Relaxed structures from a DFT study of MgZnO2 (Pmc21) with Si on 6.25% of the Zn sites (1.3×10²¹ cm⁻³); ordered alloy, periodic array of neutral dopants, at the undoped r2SCAN lattice

They can include metastable forms, forms that only their symmetry keeps from distorting, and reference structures, such as a clean host or a free molecule. Many lattices were held, and may come from another functional.

A doped cell (16 Mg, 32 O, 1 Si and 15 Zn atoms), relaxed in r2SCAN on the undoped crystal's lattice:
64
Lattice="6.5291 5.614 5.1527 -6.5291 -5.614 5.1527 6.5291 -5.614 -5.1527" pbc="T T T"
Si 8.163 -3.77 -2.596
Zn 4.811 -3.697 -2.606
O 3.287 -4.72 -1.958
O 6.813 -4.57 -2.045
Zn 1.633 -7.41 -0.035
Mg 0.001 -4.668 0.015
Mg 3.264 -4.668 0.016
Mg 6.536 -4.64 0.016
Zn 1.633 -1.876 -0.023
Zn 4.871 -1.866 0.012
Zn 8.162 -1.875 0.098
O 0.009 -6.548 0.626
O 3.257 -6.548 0.626
O 1.633 -3.752 0.577
O 4.903 -3.759 0.57
O 8.162 -3.756 0.584
O 0.018 -0.897 0.618
O 3.249 -0.897 0.618
O 6.532 -0.92 0.572
O 9.792 -0.92 0.572
O 1.633 -9.422 0.891
Zn 4.981 1.917 2.546
Mg -0.013 -6.594 2.581
Mg 3.28 -6.593 2.581
Zn 8.162 -3.752 2.576
Zn -1.621 -3.746 2.576
Zn 1.633 -3.744 2.567
Zn 4.887 -3.747 2.576
Mg 0.027 -0.968 2.569
Mg 3.24 -0.967 2.569
Mg 6.518 -0.962 2.556
Mg 9.806 -0.962 2.556
Zn 8.161 1.853 2.587
O 1.633 -7.793 3.036
O -1.609 -1.838 3.147
O 4.875 -1.838 3.147
O 2.986 1.046 3.107
O -1.64 -7.473 3.166
O -3.27 -4.689 3.202
O 0.017 -4.733 3.172
O 3.249 -4.732 3.172
O 6.535 -4.689 3.203
O 1.633 -1.86 3.174
O 8.162 -1.864 3.156
O 6.505 0.894 3.194
Mg 0.008 -4.655 5.138
Mg 3.257 -4.655 5.138
Zn -1.632 -1.862 5.137
Zn 4.898 -1.862 5.137
Mg -3.244 -4.667 5.153
Mg 6.51 -4.667 5.154
Zn 1.633 -1.877 5.168
Mg 3.26 0.975 5.17
Zn 4.924 3.749 5.165
O -1.635 -3.755 5.741
O 1.633 -3.757 5.748
O 4.901 -3.755 5.741
O -0.002 -0.89 5.729
O 3.268 -0.89 5.728
O 4.892 1.856 5.723
Mg 0.007 -0.939 7.712
Mg 3.259 -0.939 7.711
O -1.624 -1.859 8.319
O 1.633 -1.861 8.293
